DFT results

## the gas-phase dissociative ionization e⁻ + SiCl2Br2 → SiCl2Br⁺ + Br + 2 e⁻
ωB97M-V//ωB97X-D3(BJ) results
remark: not checked against measurements
thermochemical onset at 0 K: 11.53 eV

## gas-phase ion-pair formation e⁻ + Al(acac) → Al⁺ + acac⁻ + e⁻, acac: acetylacetonato
r2SCAN-D4//ωB97X-D3(BJ) results
remark: not checked against measurements
thermochemical onset at 0 K: 8.53 eV

## gas-phase dissociative electron attachment e⁻ + SiF3(OEt) → SiF2(OEt) + F⁻
B2GP-PLYP-D3(BJ)//ωB97X-D3(BJ) results
remark: not checked against measurements
thermochemical onset at 0 K: 3.62 eV

## gas-phase ion-pair formation e⁻ + Hf(MeCp)(NMe2) → Hf(MeCp)⁺ + NMe2⁻ + e⁻
r2SCAN-D4//ωB97X-D3(BJ) results
remark: not checked against measurements; a ground state's spin is unsure
thermochemical onset at 0 K: 9.13 eV

## the gas-phase ion-pair formation e⁻ + AsH2(OSiMe3) → AsH(OSiMe3)⁺ + H⁻ + e⁻
B2GP-PLYP-D3(BJ)//ωB97X-D3(BJ) results
remark: not checked against measurements
thermochemical onset at 0 K: 9.92 eV

## ion-pair production in the gas phase (e + WCl4Br → WCl4⁺ + Br⁻ + e)
ωB97M-V//ωB97X-D3(BJ) results
remark: not checked against measurements
thermochemical onset at 0 K: 6.95 eV

## the gas-phase dissociative ionization e⁻ + H2NO → NH2⁺ + O + 2 e⁻
r2SCAN-D4//ωB97X-D3(BJ) results
remark: not checked against measurements
thermochemical onset at 0 K: 15.00 eV

## gas-phase dissociative ionization e⁻ + Ru(EtCp)Me(CO)2 → Ru(EtCp)(CO)2 + CH3⁺ + 2 e⁻
ωB97M-V//ωB97X-D3(BJ) results
remark: not checked against measurements
thermochemical onset at 0 K: 12.08 eV

## the gas-phase dissociative ionization e⁻ + Ga(EtCp)Me → Ga(EtCp)⁺ + CH3 + 2 e⁻
ωB97M-V//ωB97X-D3(BJ) results
remark: not checked against measurements
thermochemical onset at 0 K: 8.08 eV

## process LuBr(g) + e⁻ → Lu⁺(g) + Br(g) + 2e⁻
ωB97M-V//ωB97X-D3(BJ) results
remark: not checked against measurements; includes a large, rough spin-orbit shift
thermochemical onset at 0 K: 10.12 eV

## the gas-phase dissociative ionization e⁻ + Ga(SMe)3 → Ga(SMe)2 + SMe⁺ + 2 e⁻
r2SCAN-D4//ωB97X-D3(BJ) results
remark: not checked against measurements
thermochemical onset at 0 K: 12.31 eV

## gas-phase ion-pair formation e⁻ + GaHEt2 → GaHEt⁺ + C2H5⁻ + e⁻
B2GP-PLYP-D3(BJ)//ωB97X-D3(BJ) results
remark: not checked against measurements
thermochemical onset at 0 K: 9.57 eV

## GeI⁺ formation from gas-phase GeFI (e⁻ + GeFI → GeI⁺ + F + 2e⁻)
PBE0-D3(BJ)//ωB97X-D3(BJ) results
remark: not checked against measurements
thermochemical onset at 0 K: 12.39 eV

## the gas-phase dissociative ionization e⁻ + TiF4(PMe3) → TiF4⁺ + PMe3 + 2 e⁻
PBE0-D3(BJ)//ωB97X-D3(BJ) results
remark: not checked against measurements
thermochemical onset at 0 K: 15.03 eV

## gas-phase DEA channel Ga(AsH3) + e⁻ → Ga⁻ + AsH3
ωB97M-V//ωB97X-D3(BJ) results
remark: not checked against measurements; an atom's spin-orbit lowering may be too small
thermochemical onset at 0 K: -0.09 eV

## BFCl⁺ formation from gas-phase BFCl2 (e⁻ + BFCl2 → BFCl⁺ + Cl + 2e⁻)
PBE0-D3(BJ)//ωB97X-D3(BJ) results
remark: not checked against measurements
thermochemical onset at 0 K: 13.07 eV

## gas-phase dissociative ionization e⁻ + ZrCp(OH) → Zr(OH) + Cp⁺ + 2 e⁻
PBE0-D3(BJ)//ωB97X-D3(BJ) results
remark: not checked against measurements
thermochemical onset at 0 K: 12.98 eV

## the gas-phase dissociative ionization e⁻ + nOctSH → CH3CH2CH2CH2CH2CH2CH2 + CH2SH⁺ + 2 e⁻, parent molecule: 1-octanethiol
PBE0-D3(BJ)//ωB97X-D3(BJ) results
remark: not checked against measurements
thermochemical onset at 0 K: 11.07 eV

## gas-phase ion-pair formation e⁻ + SiCl3(OMe) → SiCl3⁻ + OCH3⁺ (rearranged) + e⁻
r2SCAN-D4//ωB97X-D3(BJ) results
remark: not checked against measurements
thermochemical onset at 0 K: 9.41 eV

## gas-phase dissociative ionization e⁻ + InMeF2 → InMeF⁺ + F + 2 e⁻
r2SCAN-D4//ωB97X-D3(BJ) results
remark: not checked against measurements
thermochemical onset at 0 K: 11.96 eV

## gas-phase dissociative electron attachment e⁻ + Cu(acac)2 → Cu(acac)⁻ + acac, acac: acetylacetonato
PBE0-D3(BJ)//ωB97X-D3(BJ) results
remark: not checked against measurements
thermochemical onset at 0 K: 2.76 eV

## gas-phase ion-pair formation e⁻ + GeH(vinyl) → Ge(vinyl)⁺ + H⁻ + e⁻
r2SCAN-D4//ωB97X-D3(BJ) results
remark: not checked against measurements
thermochemical onset at 0 K: 9.12 eV

## gas-phase DEA reaction MoSCl3 + e⁻ → MoSCl2⁻ + Cl
PBE0-D3(BJ)//ωB97X-D3(BJ) results
remark: not checked against measurements
thermochemical onset at 0 K: 0.90 eV

## the gas-phase dissociative electron attachment e⁻ + HfCl(OH)3 → HfCl(OH)2⁻ + OH
CCSD(T)//ωB97X-D3(BJ) results
remark: not checked against measurements
thermochemical onset at 0 K: 4.85 eV